Relaxed structures from a DFT study of interstitial Zn near the interface of amorphous Al2O3 on amorphous InGaZn4O7

They can include metastable forms and reference structures, such as a clean host or a free molecule. Learned potentials proposed many of the starting structures, and made any amorphous part.

A periodic cell (Al52Ga11In11O155Zn45), relaxed in r2SCAN:
274
Lattice="11 0 0 0 11 0 0 0 25.5228" pbc="T T T"
Al 3.621 1.36 0.011
Zn 3.546 4.348 0.071
O 5.499 3.871 0.165
O 8.586 7.749 0.175
Zn 0.564 1.337 0.285
Al 10.694 4.564 0.356
Zn 5.096 8.634 0.433
Ga 6.634 0.492 0.534
Zn 2.215 7.032 0.48
Zn 10.52 7.877 0.498
O 7.014 9.723 0.595
In 7.586 5.8 0.712
O 3.212 8.889 0.799
O 2.991 5.583 1.41
O 6.014 7.19 1.427
Zn 8.606 2.292 1.455
O 3.916 1.887 1.661
O 10.4 1.532 1.833
O 6.855 1.363 2.127
O 7.73 3.969 2.054
O 10.86 4.45 2.131
O 0.894 7.581 2.072
In 7.754 8.433 2.158
In 5.676 3.182 2.308
Zn 4.47 6.487 2.391
O 8.686 6.559 2.528
Zn 1.366 5.644 2.609
Zn 2.374 8.91 2.689
Zn 10.725 10.879 2.833
O 1.677 10.696 2.94
Ga 3.052 0.955 3.046
O 9.554 9.325 2.985
Zn 0.323 2.754 3.187
O 4.86 4.856 3.34
Zn 10.525 7.665 3.539
In 8.93 4.793 3.644
O 3.812 7.894 3.607
O 6.972 9.573 3.683
Zn 6.35 0.585 3.848
O 2.156 2.424 3.793
O 4.423 10.956 3.759
O 5.435 2.459 4.43
Zn 5.241 8.986 4.445
O 1.94 5.463 4.465
Ga 8.678 10 4.649
O 10.171 3.336 4.704
In 3.404 3.834 4.719
O 10.309 0.15 4.806
Zn 5.739 5.78 4.832
O 0.986 8.405 4.8
O 9.942 6.342 5.018
Zn 2.635 7.268 5.075
O 7.556 5.016 5.269
Zn 1.054 10.348 5.273
O 7.693 0.442 5.36
Zn 4.383 0.665 5.619
O 6.38 7.414 5.56
In 0.348 4.816 5.773
Zn 9.443 1.614 5.876
Ga 8.154 6.862 5.912
O 8.938 8.671 5.912
O 2.533 0.324 6.117
O 4.678 4.684 6.098
In 6.47 3.272 6.184
O 5.026 9.809 6.214
O 1.9 3.591 6.639
In 10.832 7.995 6.569
O 3.329 7.729 6.808
Zn 1.524 1.679 6.931
Zn 6.659 10.804 6.909
O 5.467 1.478 7.08
O 8.218 2.486 7.144
Zn 5.411 8.151 7.219
Zn 3.007 9.661 7.285
O 0.598 6.21 7.434
O 0.891 9.572 7.378
O 10.741 1.5 7.57
O 8.675 6.795 7.745
Zn 4.686 5.136 7.962
O 6.234 4.028 8.25
Zn 2.381 6.83 8.184
O 6.783 9.599 8.416
Zn 4.239 1.214 8.545
Zn 9.702 2.886 8.499
Ga 1.985 3.843 8.494
O 5.577 6.771 8.554
Zn 0.082 10.848 8.572
Zn 6.983 2.308 8.751
Zn 7.283 5.619 8.829
Zn 10.209 5.722 8.85
O 3.904 10.324 8.924
O 2.616 2.17 8.963
O 3.115 5.141 9.124
In 8.391 8.473 9.09
O 0.391 4.009 9.372
O 8.78 4.468 9.363
O 9.562 10.125 9.686
O 2.365 7.764 9.825
O 5.677 1.392 9.95
Zn 5.716 10.227 10.03
O 8.571 2.025 10.068
O 10.371 7.156 10.19
O 1.189 10.987 10.222
O 7.511 7.104 10.434
Zn 5.53 7.319 10.392
In 2.866 9.637 10.642
Ga 8.564 0.344 10.778
Ga 1.024 7.291 10.931
In 2.134 1.724 10.981
Ga 8.4 3.675 11.07
Zn 3.513 5.126 11.076
Zn 0.357 4.367 11.29
O 4.756 8.864 11.272
Zn 10.848 10.043 11.339
O 7.175 10.352 11.335
Ga 5.408 2.457 11.389
O 6.587 3.893 11.383
O 3.733 3.243 11.695
Zn 8.963 6.937 11.694
O 9.589 4.945 11.831
O 3.402 0.317 11.872
O 1.672 5.774 11.928
O 4.899 6.15 11.952
O 1.131 8.777 12.024
O 9.741 0.349 12.212
O 0.685 2.655 12.184
Zn 6.43 5.306 12.756
O 9.297 8.502 12.822
O 8.413 2.635 12.881
Zn 4.719 7.855 12.964
Zn 7.716 9.578 12.992
O 5.595 1.585 13.125
Ga 10.125 1.937 13.102
Al 4.069 0.557 13.452
Al 1.963 6.079 13.704
O 7.945 6.137 13.678
Zn 10.993 8.567 13.654
Zn 4.155 3.372 13.848
Zn 9.61 5.23 13.752
O 2.982 7.502 13.892
Ga 7.017 2.442 14.062
Zn 1.495 2.692 14.14
O 6.285 8.268 14.161
O 3.149 1.727 14.312
O 6.036 4.07 14.332
O 2.577 4.531 14.321
O 0.31 6.621 14.281
O 10.469 3.711 14.375
O 4.177 9.988 14.368
O 0.096 1.269 14.483
O 7.157 10.598 14.593
O 1.199 9.609 14.839
Al 2.819 8.9 14.938
Al 7.562 7.274 14.973
Al 5.754 9.725 15.253
Al 0.312 10.97 15.559
O 7.682 1.876 15.705
Al 8.09 0.183 15.923
O 9.104 7.671 15.902
O 9.651 10.362 15.933
Al 10.608 3.617 16.077
Al 5.792 4.749 16.058
O 4.237 5.69 16.103
Al 0.063 6.722 16.052
O 4.458 3.272 16.199
Al 2.905 4.409 16.199
O 1.396 3.235 16.291
O 6.787 6.356 16.268
O 1.649 5.935 16.507
O 5.227 0.148 16.599
O 3.131 8.384 16.597
O 10.088 5.315 16.665
O 6.421 8.932 16.716
O 7.301 4.121 16.985
Al 9.685 8.943 16.986
O 0.843 0.501 17.079
Al 4.717 1.792 17.106
O 0.293 8.2 17.114
O 9.676 2.73 17.222
Al 7.821 2.448 17.476
Al 8.416 5.382 17.501
Al 3.446 6.528 17.462
Al 1.518 1.98 17.575
O 7.707 0.109 17.697
Al 6.382 7.483 17.804
Al 1.886 8.695 17.84
O 3.192 1.571 18.023
Al 6.053 10.29 17.991
O 6.076 2.31 18.175
O 2.985 4.643 18.158
Zn 0.948 5.085 18.163
O 4.993 6.557 18.454
O 7.739 6.624 18.592
O 2.404 7.258 18.701
O 9.416 9.459 18.666
O 0.814 3.046 18.818
O 2.215 10.062 18.863
Al 9.997 3.026 19.115
O 9.17 4.622 19.055
O 5.926 8.839 19.062
Al 8.88 0.174 19.245
O 8.577 1.943 19.177
Al 3.337 0.352 19.303
O 5.093 0.159 19.392
Al 5.885 3.046 19.74
Al 2.792 4.219 19.904
O 6.52 4.676 20.049
O 1.083 5.439 20.051
Al 5.286 5.937 20.08
Al 9.968 8.555 20.068
O 10.64 0.33 20.222
O 4.114 3.036 20.206
Al 8.21 5.654 20.157
O 0.7 8.495 20.169
Al 1.987 7.143 20.403
Al 1.142 10.228 20.442
O 9.376 7.01 20.455
Al 5.047 8.632 20.585
O 7.76 10.745 20.568
O 3.685 5.59 20.689
O 2.427 0.463 20.812
Al 6.137 0.302 20.934
O 10.431 3.067 20.934
O 3.32 8.355 21.009
O 6.098 2.048 21.186
O 5.906 7.166 21.187
Al 0.474 4.412 21.371
Al 10.721 1.473 21.674
O 9.531 9.201 21.654
O 5.322 9.936 21.695
O 2.158 3.868 21.76
Al 4.503 2.566 21.918
O 8.401 5.566 22.014
O 1.862 6.671 22.14
Al 9.059 7.315 22.198
Al 8.416 10.471 22.26
O 0.907 10.167 22.377
O 9.232 1.126 22.532
Al 3.328 5.345 22.523
Al 2.357 0.356 22.618
O 4.036 1.1 22.741
O 1.099 1.723 22.85
O 4.748 4.073 22.826
Al 3.023 8.067 22.803
O 10.787 4.814 22.949
O 6.848 0.298 22.995
O 7.66 7.961 23.012
Al 6.016 7.22 23.111
O 4.253 6.812 23.162
O 10.479 7.504 23.256
O 7.553 3.381 23.394
Al 8.942 4.595 23.358
Al 10.632 9.321 23.42
Al 5.085 10.512 23.424
O 3.259 9.832 23.476
Al 7.898 1.659 23.567
Al 0.848 6.358 23.676
Al 1.627 3.272 23.754
O 8.984 9.952 23.92
Al 6.058 4.225 24.046
O 2.264 5.026 23.987
O 5.761 8.843 24.12
O 6.588 5.875 24.202
O 1.984 7.834 24.256
Al 7.726 8.886 24.594
O 3.063 2.734 24.654
Al 2.13 9.569 25.028
O 5.045 0.394 25.083
O 0.425 3.153 25.105
O 9.089 4.726 25.124
O 0.32 9.501 25.106
O 2.161 0.358 25.349
O 7.994 1.474 25.284
O 0.365 6.123 25.414

A periodic cell (Al52Ga11In11O155Zn45, charge +1, net moment 1 μB), relaxed in r2SCAN:
274
Lattice="11 0 0 0 11 0 0 0 25.5228" pbc="T T T"
Al 3.634 1.358 0.008
Zn 3.542 4.345 0.06
Zn 0.576 1.347 0.229
O 5.495 3.85 0.179
O 8.595 7.751 0.188
Al 10.707 4.561 0.352
Zn 2.231 7.01 0.449
Zn 5.11 8.638 0.426
Ga 6.652 0.494 0.537
Zn 10.535 7.873 0.482
O 7.032 9.727 0.593
In 7.603 5.815 0.711
O 3.224 8.873 0.798
Zn 8.614 2.307 1.437
O 2.999 5.581 1.411
O 6.026 7.197 1.444
O 3.919 1.887 1.665
O 10.422 1.551 1.81
O 6.87 1.366 2.131
O 7.748 3.981 2.058
O 10.87 4.447 2.133
O 0.905 7.579 2.085
In 7.761 8.442 2.147
In 5.692 3.189 2.29
Zn 4.472 6.496 2.38
Zn 1.373 5.652 2.591
O 8.701 6.574 2.554
Zn 2.389 8.902 2.648
Zn 10.693 10.882 2.757
Ga 3.058 0.961 3.034
O 9.562 9.329 2.965
O 1.669 10.686 2.982
Zn 0.324 2.753 3.181
O 4.856 4.863 3.326
Zn 10.514 7.659 3.525
In 8.932 4.796 3.648
O 3.816 7.901 3.605
O 6.977 9.6 3.66
O 2.153 2.413 3.805
O 4.402 10.974 3.794
Zn 6.323 0.621 3.867
O 5.478 2.494 4.388
Zn 5.283 8.954 4.429
O 1.952 5.463 4.451
Ga 8.672 10.02 4.619
O 10.178 3.344 4.707
In 3.416 3.825 4.689
O 10.301 0.169 4.763
Zn 5.745 5.749 4.819
O 0.964 8.406 4.823
O 9.947 6.333 5.022
Zn 2.627 7.283 5.058
Zn 1.082 10.366 5.065
O 7.563 5.005 5.281
O 7.697 0.454 5.359
O 6.366 7.391 5.535
Zn 4.31 0.532 5.679
In 0.362 4.822 5.742
Zn 9.434 1.593 5.886
Ga 8.141 6.868 5.893
O 8.924 8.668 5.858
O 2.445 0.224 6.145
O 4.664 4.664 6.088
In 6.454 3.245 6.178
O 5.099 9.775 6.191
O 1.847 3.563 6.618
In 10.797 8 6.565
O 3.287 7.738 6.805
Zn 6.671 10.807 6.909
O 5.412 1.465 7.032
Zn 1.509 1.637 6.961
O 8.2 2.461 7.164
Zn 5.341 8.146 7.199
O 0.577 6.187 7.407
Zn 2.824 9.609 7.375
O 10.709 1.47 7.577
O 0.818 9.441 7.586
O 8.686 6.837 7.727
Zn 4.681 5.129 7.95
O 6.233 4.031 8.238
Zn 2.342 6.818 8.177
Zn 4.235 1.193 8.538
Zn 9.706 2.866 8.511
Ga 1.969 3.828 8.469
O 5.582 6.775 8.515
O 6.783 9.665 8.461
Zn 0.038 10.845 8.622
Zn 6.987 2.316 8.758
Zn 7.282 5.636 8.787
Zn 10.213 5.739 8.839
O 2.558 2.117 8.863
O 3.84 10.317 8.897
O 3.097 5.13 9.074
In 8.348 8.477 9.103
O 8.781 4.479 9.307
O 0.389 3.998 9.378
O 9.497 10.131 9.713
O 2.395 7.714 9.835
O 5.679 1.421 9.924
O 8.587 2.052 10.132
Zn 5.686 10.254 10.06
O 10.377 7.13 10.203
O 1.113 10.989 10.285
O 7.508 7.082 10.424
Zn 5.518 7.308 10.363
In 2.824 9.627 10.638
Ga 8.518 0.348 10.797
In 2.124 1.719 10.919
Ga 1.031 7.286 10.938
Ga 8.382 3.741 11.015
Zn 3.483 5.152 11.055
O 4.747 8.866 11.205
Zn 0.322 4.432 11.283
Ga 5.354 2.5 11.356
O 6.592 3.887 11.412
Zn 10.742 9.928 11.357
O 7.109 10.439 11.409
O 3.654 3.241 11.492
O 3.492 0.355 11.729
Zn 8.95 6.934 11.736
O 9.551 4.947 11.84
O 1.672 5.779 11.949
O 4.881 6.163 11.924
O 1.154 8.778 12.003
O 0.613 2.651 12.13
O 9.699 0.326 12.253
O 9.348 8.611 12.666
Zn 6.374 5.318 12.772
Zn 4.754 7.918 12.924
Ga 10.123 1.886 13.028
Zn 7.705 9.595 13.031
O 5.557 1.699 13.146
O 8.512 2.805 13.082
Al 4.024 0.633 13.353
O 7.919 6.186 13.64
Al 2.046 6.199 13.71
Zn 10.97 8.596 13.681
Zn 1.562 3.095 13.836
Zn 9.321 4.934 13.799
O 3.048 7.638 13.839
O 2.974 1.805 14.057
Ga 7.042 2.411 14.134
Zn 4.267 3.304 14.064
O 6.3 8.36 14.088
O 2.728 4.642 14.283
O 4.186 10.123 14.279
O 6.13 4.09 14.383
O 0.493 6.828 14.352
O 10.794 4.094 14.475
O 1.184 9.869 14.643
O 7.144 10.67 14.611
O 10.812 1.55 14.713
Al 2.784 9.084 14.831
Al 7.519 7.341 14.96
Al 5.7 9.796 15.249
Al 0.287 0.068 15.56
O 7.727 1.881 15.794
Al 10.799 3.009 15.815
O 8.967 7.877 15.811
Al 8.061 0.157 15.998
O 9.672 10.44 15.972
O 4.456 3.175 16.131
Al 5.902 4.834 16.075
Al 0.307 6.725 16.091
Al 2.938 4.385 16.183
O 4.298 5.616 16.193
O 6.713 6.443 16.218
O 1.545 3.171 16.273
O 1.823 5.908 16.541
O 3.126 8.71 16.474
O 5.268 0.186 16.587
O 6.253 8.907 16.695
Al 9.727 8.947 16.944
O 7.406 4.239 16.976
O 10.224 5.714 17.02
O 0.386 8.306 16.989
O 0.821 0.654 17.055
Al 4.798 1.792 17.152
O 9.758 2.983 17.18
Al 7.912 2.589 17.469
Al 1.657 2.014 17.624
Al 8.604 5.39 17.627
Al 3.474 6.289 17.627
O 7.689 10.935 17.735
Al 6.377 7.45 17.789
Al 1.977 8.749 17.759
Al 6.026 10.222 17.977
O 3.283 1.553 18.072
Zn 0.795 5.023 18.105
O 6.154 2.388 18.183
O 3.028 4.567 18.2
O 5.031 6.496 18.515
O 7.736 6.591 18.615
O 2.478 7.316 18.662
O 9.5 9.407 18.66
O 0.902 3.032 18.863
O 2.184 10.09 18.857
O 8.717 1.858 19.013
Al 10.079 3 19.117
O 5.948 8.798 19.082
Al 8.903 0.093 19.203
O 9.15 4.543 19.173
Al 3.363 0.314 19.329
O 5.124 0.142 19.372
Al 5.864 3.051 19.767
Al 2.749 4.183 19.927
O 1.12 5.416 20.016
O 6.52 4.653 20.124
Al 5.296 5.911 20.145
Al 10.004 8.498 20.069
O 10.671 0.301 20.249
Al 8.185 5.634 20.21
O 0.731 8.46 20.2
O 4.103 3.019 20.253
Al 2.019 7.132 20.373
Al 1.154 10.203 20.445
O 9.403 6.958 20.482
Al 5.077 8.609 20.601
O 7.8 10.758 20.569
O 3.675 5.567 20.705
O 2.464 0.42 20.837
Al 6.166 0.281 20.901
O 10.466 3.043 20.94
O 3.347 8.34 21.011
O 6.111 2.022 21.187
O 5.921 7.148 21.232
Al 0.459 4.436 21.362
O 9.532 9.169 21.648
Al 10.747 1.451 21.681
O 5.342 9.938 21.69
O 2.128 3.867 21.803
Al 4.527 2.544 21.946
O 8.37 5.574 22.061
O 1.865 6.662 22.132
Al 9.063 7.314 22.214
Al 8.447 10.469 22.255
O 0.929 10.136 22.4
O 9.254 1.125 22.542
Al 3.323 5.343 22.534
Al 2.377 0.33 22.628
O 4.052 1.089 22.779
O 4.751 4.06 22.848
Al 3.025 8.061 22.797
O 1.119 1.689 22.869
O 10.775 4.829 22.945
O 6.874 0.282 23.016
O 7.668 7.95 23.041
Al 6.021 7.213 23.139
O 4.252 6.806 23.182
O 10.479 7.501 23.285
O 7.558 3.372 23.415
Al 8.945 4.59 23.372
Al 10.652 9.311 23.431
Al 5.109 10.514 23.423
O 3.277 9.822 23.489
Al 7.916 1.649 23.572
Al 1.64 3.27 23.722
Al 0.848 6.355 23.668
O 9.011 9.947 23.92
O 2.268 5.031 24.005
Al 6.063 4.215 24.062
O 5.768 8.843 24.127
O 6.576 5.87 24.247
O 1.981 7.836 24.251
Al 7.743 8.894 24.593
O 3.054 2.728 24.662
Al 2.144 9.564 25.026
O 5.061 0.39 25.099
O 0.424 3.158 25.079
O 9.095 4.723 25.141
O 0.332 9.504 25.129
O 8.02 1.468 25.292
O 2.179 0.344 25.391
O 0.376 6.121 25.422

A periodic cell (Al52Ga11In11O155Zn45, charge +2), relaxed in r2SCAN:
274
Lattice="11 0 0 0 11 0 0 0 25.5228" pbc="T T T"
Al 3.637 1.359 0.032
Zn 3.551 4.383 0.072
Zn 0.574 1.358 0.226
O 5.507 3.886 0.173
O 8.58 7.746 0.171
Al 10.678 4.581 0.344
Zn 2.221 6.982 0.406
Zn 5.105 8.634 0.389
Ga 6.657 0.495 0.516
Zn 10.514 7.883 0.53
O 7.031 9.726 0.561
In 7.57 5.809 0.691
O 3.222 8.851 0.798
Zn 8.616 2.305 1.422
O 2.988 5.603 1.437
O 6.014 7.194 1.427
O 3.944 1.879 1.69
O 10.426 1.561 1.825
O 6.877 1.359 2.119
O 7.76 3.979 2.065
O 10.854 4.466 2.133
O 0.889 7.587 2.105
In 7.753 8.45 2.122
In 5.705 3.191 2.285
Zn 4.466 6.513 2.389
Zn 1.361 5.672 2.598
O 8.692 6.588 2.557
Zn 2.386 8.896 2.642
Zn 10.699 10.889 2.766
Ga 3.058 0.96 3.046
O 9.556 9.34 2.954
O 1.671 10.682 3.011
Zn 0.331 2.772 3.177
O 4.864 4.872 3.326
In 8.943 4.811 3.645
Zn 10.502 7.674 3.55
O 3.806 7.904 3.627
O 6.968 9.592 3.648
O 2.161 2.425 3.811
O 4.399 10.983 3.819
Zn 6.313 0.627 3.861
O 5.505 2.513 4.378
Zn 5.293 8.938 4.439
O 1.958 5.46 4.457
Ga 8.658 10.014 4.608
O 10.199 3.363 4.711
In 3.432 3.833 4.68
O 10.29 0.166 4.773
Zn 5.748 5.735 4.833
O 0.946 8.389 4.856
O 9.962 6.313 5.036
Zn 2.623 7.291 5.084
Zn 1.06 10.344 5.093
O 7.574 5.006 5.285
O 7.685 0.444 5.358
O 6.359 7.377 5.554
Zn 4.284 0.492 5.703
In 0.379 4.821 5.751
O 8.925 8.646 5.822
Zn 9.433 1.569 5.914
Ga 8.133 6.858 5.907
O 4.659 4.652 6.104
O 2.421 0.203 6.172
In 6.456 3.23 6.19
O 5.092 9.75 6.197
O 1.835 3.567 6.646
In 10.772 7.958 6.597
O 3.263 7.719 6.846
Zn 6.654 10.807 6.907
O 5.393 1.457 7.014
Zn 1.525 1.638 6.995
O 8.209 2.459 7.169
Zn 5.325 8.139 7.226
O 0.582 6.154 7.432
Zn 2.793 9.59 7.415
O 10.714 1.474 7.587
O 0.79 9.414 7.593
O 8.733 6.864 7.733
Zn 4.694 5.122 7.981
O 6.26 4.035 8.23
Zn 2.34 6.803 8.243
Zn 9.725 2.86 8.549
Ga 1.991 3.828 8.501
O 5.609 6.768 8.528
O 6.762 9.673 8.459
Zn 4.259 1.172 8.552
Zn 0.042 10.841 8.622
O 2.577 2.104 8.85
Zn 7.025 2.345 8.799
Zn 7.312 5.62 8.834
Zn 10.253 5.727 8.92
O 3.844 10.297 8.911
O 3.121 5.116 9.12
In 8.322 8.497 9.094
O 0.419 3.981 9.425
O 8.811 4.469 9.357
O 9.499 10.123 9.696
O 5.7 1.415 9.924
O 2.43 7.664 9.916
O 8.612 2.04 10.128
Zn 5.696 10.25 10.093
O 10.465 7.125 10.252
O 1.143 10.965 10.26
O 7.531 7.083 10.41
Zn 5.519 7.293 10.382
In 2.842 9.601 10.666
Ga 8.559 0.348 10.823
In 2.156 1.687 10.908
Ga 8.434 3.704 11.106
Ga 1.096 7.243 11.074
Zn 3.46 5.138 11.181
O 4.769 8.854 11.242
Zn 0.373 4.423 11.348
Zn 10.759 9.878 11.318
Ga 5.385 2.497 11.363
O 6.618 3.89 11.391
O 7.143 10.429 11.408
O 3.673 3.204 11.486
Zn 8.989 6.957 11.694
O 3.512 0.329 11.752
O 9.594 4.965 11.871
O 4.927 6.148 11.936
O 1.188 8.802 12.044
O 0.683 2.626 12.137
O 1.68 5.75 12.093
O 9.784 0.309 12.234
O 9.377 8.631 12.638
Zn 6.461 5.33 12.76
Ga 10.184 1.875 13.021
O 8.536 2.696 12.951
Zn 4.688 7.856 12.955
Zn 7.726 9.577 13.027
O 5.603 1.68 13.145
Al 4.069 0.581 13.373
O 7.972 6.245 13.647
Zn 10.991 8.655 13.694
Zn 1.654 3.004 13.85
Zn 9.653 5.357 13.815
O 2.977 7.599 13.888
Al 1.999 6.122 14.024
O 3.063 1.734 14.144
Ga 7.124 2.432 14.098
Zn 4.344 3.253 14.052
O 6.257 8.337 14.103
O 2.839 4.537 14.237
O 6.211 4.088 14.339
O 0.254 6.798 14.316
O 4.185 10.071 14.326
O 10.86 4.122 14.448
O 7.176 10.636 14.609
O 10.906 1.587 14.699
O 1.234 9.844 14.733
Al 7.505 7.376 14.944
Al 2.814 9.021 14.908
Al 5.726 9.789 15.246
Al 0.349 0.111 15.574
O 7.824 1.902 15.763
Al 10.89 3.068 15.799
O 8.886 8.025 15.784
O 9.723 10.51 15.949
Al 8.096 0.177 15.971
Al 5.889 4.762 16.036
O 4.598 3.238 16.14
O 4.392 5.708 16.063
O 1.899 6.027 16.066
Al 0.284 6.724 16.104
O 1.631 3.17 16.228
Al 2.994 4.42 16.156
O 6.91 6.385 16.293
O 5.324 0.197 16.547
O 3.142 8.497 16.556
O 6.17 8.882 16.71
Al 9.727 9.017 16.905
O 7.376 4.183 16.963
O 0.365 8.322 16.965
O 0.853 0.678 17.084
Al 4.876 1.801 17.118
O 10.05 5.94 17.079
O 9.876 3.065 17.177
Al 8.309 5.606 17.371
Al 3.437 6.499 17.387
Al 8.008 2.607 17.468
Al 1.729 2.043 17.583
O 7.713 10.923 17.701
Al 1.918 8.727 17.8
Al 6.329 7.525 17.861
O 3.349 1.539 17.995
O 3.07 4.713 17.969
Al 6.044 10.254 17.973
O 6.213 2.345 18.197
O 4.919 6.643 18.476
O 2.297 7.21 18.596
O 9.508 9.425 18.626
O 7.645 6.606 18.68
O 2.204 10.082 18.842
O 8.851 1.855 18.941
O 1.124 2.984 18.948
Zn 10.658 5.854 18.91
Al 10.22 3.015 19.058
O 6.028 8.858 19.124
Al 8.917 0.107 19.186
O 9.156 4.54 19.163
Al 3.354 0.341 19.301
O 5.106 0.144 19.35
Al 2.566 4.173 19.552
Al 5.749 3.064 19.715
O 6.406 4.673 20.048
Al 10.017 8.541 20.033
O 3.966 3.082 20.143
O 1.056 5.348 20.075
Al 5.153 5.927 20.072
Al 8.082 5.581 20.162
O 0.742 8.442 20.179
O 10.666 0.242 20.267
O 9.523 6.903 20.338
Al 2.097 7.06 20.366
Al 1.171 10.179 20.442
O 7.778 10.853 20.54
O 3.511 5.577 20.605
Al 5.083 8.633 20.596
O 2.456 0.41 20.829
Al 6.13 0.333 20.888
O 10.519 3.002 20.91
O 3.343 8.338 20.981
O 5.957 2.065 21.155
O 5.858 7.122 21.19
Al 0.506 4.34 21.457
O 9.397 9.117 21.552
Al 10.751 1.416 21.682
O 5.321 9.971 21.678
Al 4.341 2.601 21.872
O 2.134 3.817 21.991
O 8.359 5.609 21.973
O 1.844 6.664 22.138
Al 9.058 7.336 22.139
Al 8.425 10.489 22.214
O 0.902 10.105 22.398
O 9.244 1.128 22.529
Al 3.265 5.332 22.521
Al 2.355 0.326 22.625
O 3.991 1.132 22.779
O 4.704 4.086 22.806
Al 3.001 8.069 22.785
O 1.087 1.648 22.921
O 10.721 4.852 22.95
O 6.857 0.315 22.987
O 7.651 7.911 23.011
Al 5.995 7.197 23.098
O 4.223 6.808 23.157
O 10.458 7.522 23.236
Al 8.888 4.645 23.349
O 7.537 3.393 23.369
Al 5.09 10.546 23.405
Al 7.907 1.673 23.547
Al 10.661 9.309 23.484
O 3.26 9.836 23.487
Al 0.814 6.371 23.664
Al 1.656 3.267 23.772
O 9 9.928 23.867
Al 6.023 4.208 24.017
O 2.255 5.082 24.073
O 5.761 8.847 24.094
O 6.573 5.855 24.197
O 1.946 7.867 24.242
Al 7.728 8.874 24.552
O 3.052 2.746 24.726
Al 2.139 9.571 25.044
O 5.058 0.4 25.089
O 0.409 3.172 25.098
O 9.063 4.734 25.128
O 0.316 9.519 25.17
O 8.015 1.486 25.27
O 0.331 6.153 25.422
O 2.181 0.341 25.451
